Simulation summary

[CCSD(T)//PBE0-D3(BJ)] gas-phase reaction CHCCHCHCHO → CHCHCCH + HCO (remark: not checked against measurements): reaction enthalpy at 298 K = 409.7 kJ/mol
[PBE0-D3(BJ)] gas-phase reaction Si(CH3)3(OC(CF3)(CHC(CF3)(O))) → Si(CH2)(CH3)(OC(CF3)(CHC(CF3)(O))) + CH4 (remark: not checked against measurements): reaction enthalpy at 298 K = 118.5 kJ/mol, reaction entropy ΔS at T = 298 K and p = 1 bar = 121 J/(mol K)
[ωB97M-V//ωB97X-D3(BJ)] the gas-phase reaction Hf(CH3O)3Cp + SiH3OH → Hf(OSiH3)(CH3O)2Cp + CH3OH, second reactant: a molecular model of a lone silanol, in its smallest model; surface modeled: silica (remark: not checked against measurements): enthalpy of reaction at 298 K = -25.2 kJ/mol, Gibbs free energy of the products relative to the reactants at 100 °C and 1 bar = -22.2 kJ/mol, Gibbs free energy of the products relative to the reactants at 200 °C and 1 bar = -21.2 kJ/mol, Gibbs free energy of the products relative to the reactants at 300 °C and 1 bar = -20.2 kJ/mol, Gibbs free energy of the products relative to the reactants at 400 °C and 1 bar = -19.1 kJ/mol
[PBE0-D3(BJ)] gas-phase reaction Ba(OEt)2 → Ba(OH)(OEt) + C2H4 (remark: not checked against measurements): reaction enthalpy at 298 K = 72.0 kJ/mol, reaction entropy ΔSr (298 K, 1 bar) = 160 J/(mol K)
[rev-vdW-DF2//PBE0-D3(BJ)] the gas-phase reaction cyclo[C(CH2CH3)CH2CH2CHCHCH] → cyclo[C(CHCH3)CH2CHCHCHCH] + H2 (remark: not checked against measurements): reaction enthalpy at 298 K = 84.5 kJ/mol
[PBE0-D3(BJ)//ωB97X-D3(BJ)] gas-phase reaction Hf(CH3)2Cp2 + C6H5OH → Hf(OC6H5)(CH3)Cp2 + CH4, second reactant: a molecular model of a phenolic hydroxyl; surface modeled: an oxidised carbon mask, or a resist (remark: not checked against measurements): enthalpy of reaction at 298 K = -180.2 kJ/mol
[r²SCAN+rVV10//PBE0-D3(BJ)] gas-phase reaction RuH2(PF3)4 → RuH(PF3)4 + H (remark: not checked against measurements): reaction enthalpy at 298 K = 309.2 kJ/mol
[PW6B95-D3(BJ)//ωB97X-D3(BJ)] B(CH₃)₃ + AlCl₃ → BCl(CH₃)₂ + Al(CH₃)Cl₂ (gas-phase ligand exchange) (remark: not checked against measurements): enthalpy of reaction at 298 K = 39.2 kJ/mol
[PBE0-D3(BJ)] gas-phase reaction Se(iPr)2 → SeH(iPr) + propene (remark: not checked against measurements): reaction enthalpy at 298 K = 98.1 kJ/mol, reaction entropy ΔSr (298 K, 1 bar) = 189 J/(mol K)
[r²SCAN+rVV10//PBE0-D3(BJ)] gas-phase reaction SiHCl3 → SiCl2 + HCl (remark: not checked against measurements): reaction enthalpy at 298 K = 246.2 kJ/mol
[r²SCAN-D4//ωB97X-D3(BJ)] the gas-phase protolysis IrCl3 + CH3OH → Ir(CH3O)Cl2 + HCl (remark: the same calculation in ωB97M-V missed its lab check on transition metals' reaction enthalpies; a ground state's spin is unsure; strong spin-orbit coupling is left out): enthalpy of reaction at 298 K = 24.2 kJ/mol
[PBE0-D3(BJ)//ωB97X-D3(BJ)] gas-phase protolysis Rh(cod)Cp + HCOOH → Rh(HCOO)(cod) + CpH, cod: 1,5-cyclooctadiene (remark: the same calculation in ωB97M-V missed its lab check on transition metals' reaction enthalpies): enthalpy of reaction at 298 K = 73.9 kJ/mol
[ωB97M-V//PBE0-D3(BJ)] gas-phase reaction As(OtBu)3 + H2O → As(OH)(OtBu)2 + tBuOH (remark: not checked against measurements): reaction enthalpy at 298 K = -0.7 kJ/mol, Gibbs free energy change of the reaction at 298 K and 1 bar = -14 kJ/mol, Gibbs free energy change of the reaction at 500 K and 1 bar = -24 kJ/mol, Gibbs free energy change of the reaction at 700 K and 1 bar = -35 kJ/mol
[CCSD(T)//PBE0-D3(BJ)] gas-phase reaction Si(OMe)4 + HF → SiF(OMe)3 + MeOH (remark: not checked against measurements): reaction enthalpy at 298 K = -34.6 kJ/mol
[ωB97M-V//ωB97X-D3(BJ)] the gas-phase ligand exchange AlF3 + Zn(C2H5)2 → Al(C2H5)F2 + Zn(C2H5)F (remark: not checked against measurements): enthalpy of reaction at 298 K = 47.9 kJ/mol, Gibbs free energy of the products relative to the reactants at 100 °C and 1 bar = 43.3 kJ/mol, Gibbs free energy of the products relative to the reactants at 200 °C and 1 bar = 42.0 kJ/mol, Gibbs free energy of the products relative to the reactants at 300 °C and 1 bar = 40.7 kJ/mol, Gibbs free energy of the products relative to the reactants at 400 °C and 1 bar = 39.3 kJ/mol
[r²SCAN-D4//ωB97X-D3(BJ)] the gas-phase ligand exchange MoH2Cp2 + SiH3N(CH3)2 → MoH(N(CH3)2)Cp2 + SiH4 (remark: not checked against measurements): enthalpy of reaction at 298 K = 78.4 kJ/mol
[r²SCAN-D4//ωB97X-D3(BJ)] gas-phase oxidative addition RhCp + SiH2Cl2 → RhH(SiHCl2)Cp (remark: the same calculation in ωB97M-V missed its lab check on transition metals' reaction enthalpies): enthalpy of reaction at 298 K = -252.3 kJ/mol
[r²SCAN+rVV10//PBE0-D3(BJ)] the gas-phase reaction BH2I → BHI + H (remark: not checked against measurements): reaction enthalpy at 298 K = 411.3 kJ/mol
[optB88-vdW//PBE0-D3(BJ)] gas-phase reaction CH3NHCH2CH2N(CH3)CH3 → CH3NHCHCH2 + HN(CH3)2 (remark: not checked against measurements): reaction enthalpy at 298 K = 37.0 kJ/mol
[rev-vdW-DF2//PBE0-D3(BJ)] gas-phase reaction cyclo[C(CH3)CH2CH2CH2CH2CH] → cyclo[C(CH3)CHCH2CH2CHCH] + H2 (remark: not checked against measurements): reaction enthalpy at 298 K = 100.8 kJ/mol
[rev-vdW-DF2//PBE0-D3(BJ)] gas-phase reaction RuCl2(CO)3 → RuCl2(CO)2 + CO (remark: not checked against measurements): reaction enthalpy at 298 K = 141.0 kJ/mol
[r²SCAN-D4//PBE0-D3(BJ)] gas-phase reaction PH2(OiPr) → PH + iPrOH (remark: not checked against measurements): reaction enthalpy at 298 K = 210.2 kJ/mol
[ωB97M-V//ωB97X-D3(BJ)] gas-phase oxidative addition CoCp(CO) + H2O → CoHCp(OH)(CO) (remark: this method missed its lab check on transition metals' reaction enthalpies): enthalpy of reaction at 298 K = 56.1 kJ/mol, Gibbs free energy of the products relative to the reactants at 100 °C and 1 bar = 116.2 kJ/mol, Gibbs free energy of the products relative to the reactants at 200 °C and 1 bar = 132.4 kJ/mol, Gibbs free energy of the products relative to the reactants at 300 °C and 1 bar = 148.3 kJ/mol, Gibbs free energy of the products relative to the reactants at 400 °C and 1 bar = 164.0 kJ/mol
[RPBE//PBE0-D3(BJ)] gas-phase reaction Ir(EtCp)(CO)2 → Ir(CO)2 + EtCp (remark: not checked against measurements; spin-orbit coupling is treated only roughly): reaction enthalpy at 298 K = 313.9 kJ/mol
[PBE0-D3(BJ)] gas-phase reaction In(iPr-fmd)3 + HF → InF(iPr-fmd)2 + HiPr-fmd, iPr-fmd: N,N'-diisopropylformamidinato (remark: not checked against measurements): reaction enthalpy at 298 K = 6.0 kJ/mol, reaction entropy ΔSr (298 K, 1 bar) = 95 J/(mol K)
[PW6B95-D3(BJ)//ωB97X-D3(BJ)] gas-phase reaction AlF₃ + N₂H₄ → Al(NH₂NH)F₂ + HF: enthalpy of reaction at 298 K = 62.7 kJ/mol
[RPBE//PBE0-D3(BJ)] the gas-phase reaction AlH2(N(CH3)2) → AlH(N(CH3)2) + H (remark: not checked against measurements): reaction enthalpy at 298 K = 328.5 kJ/mol
[ωB97M-V//PBE0-D3(BJ)] gas-phase reaction InH2(SMe) → InH + MeSH (remark: not checked against measurements): reaction enthalpy at 298 K = 90.3 kJ/mol, Gibbs free energy change of the reaction at 298 K and 1 bar = 52 kJ/mol, Gibbs free energy change of the reaction at 500 K and 1 bar = 26 kJ/mol, Gibbs free energy change of the reaction at 700 K and 1 bar = 0.0 kJ/mol
[CCSD(T)//ωB97X-D3(BJ)] gas-phase oxidative addition of HI to RhCl(CO)₂ to form RhHClI(CO)₂ (remark: the same calculation in ωB97M-V missed its lab check on transition metals' reaction enthalpies): enthalpy of reaction at 298 K = -79.5 kJ/mol
[r²SCAN-D4//ωB97X-D3(BJ)] the gas-phase addition WO2Cl2 + CH4 → W(CH3O)(OH)Cl2 (remark: not checked against measurements; strong spin-orbit coupling is left out): enthalpy of reaction at 298 K = 230.4 kJ/mol
[r²SCAN+rVV10//PBE0-D3(BJ)] gas-phase reaction TiI4 → TiI3 + I (remark: not checked against measurements): reaction enthalpy at 298 K = 261.4 kJ/mol
[ωB97M-V//PBE0-D3(BJ)] the gas-phase reaction W((CH3)3CN)2(N(CH3)2)2 → W(CH3C(CH3)N)((CH3)3CN)(N(CH3)2)2 + CH3 (remark: not checked against measurements): reaction enthalpy at 298 K = 293.1 kJ/mol